Computed values

When (H3O)2(N2O4)(NO3)2 (P-1) is calculated with HSE06 hybrid DFT, the calculated band gap is 4.4 eV. We ran r2SCAN+rVV10 on Sr5Sb2As (Pnma) (remark: the magnetic order is undecided) and found that its magnetization M is 0.1 μB per atom.